Simulation summary

formula; symmetry; case; method; remark; electron affinity [eV]; experiment
alpha-quartz SiO2 (0001); P3121; film thickness 12.7 Å; PBEsol; -; 4.63; SiO2 (amorphous): electron affinity = 0.9 eV (298 K)
Cs2SnI6; Fm-3m; (111) surface, 13.3 Å film; PBE+D3; -; 5.41; -
Li4SSe (11-20); R-3m; film thickness 6.2 Å; LDA; -; 2.65; -
Ge2SSe; -; sheet; r2SCAN; -; 3.20; -
NiIBr; R3m; freestanding sheet, 1 layer thick; LDA; doubtful; 4.95; -
SnSSe; C2/m; sheet, 3 layers; RPBE+D3; -; 5.09; -
chalcopyrite MgSiN2 (110); -; film thickness 4.9 Å; PBE; -; 3.06; -
SrCsBr3 (001); Pnma; film thickness 4.0 Å; PBEsol; -; 2.22; -
ZrHfSeS3O2; -; freestanding sheet; PBE; doubtful; 4.05; -
In5P2AsSb2; R3m; (11-20) surface, 8.7 Å film; HSEsol; -; 3.82; -
3R-MoSe2; R3m; freestanding sheet, 2 ML; r²SCAN+rVV10; doubtful; 4.07; -
ZnMgO2 (11-20); R-3m; film thickness 9.0 Å; PBEsol; -; 3.73; -